HSE06 (relaxed in HSE06) gives F on O's site in amorphous InGaZnO4 (cooled at 3 K/ps) (at an O site originally bonded to Ga at 1.88 Å, Zn at 2.02 Å, Zn at 2.10 Å, In at 2.29 Å) (remark: a learned potential made the glass; not checked against measurements; one site in one model) a Fermi level, counted upwards from the conduction band minimum, at which the ion takes two electrons and parts into a neutral O vacancy and a distant ion (charge +1) of 0.84 eV.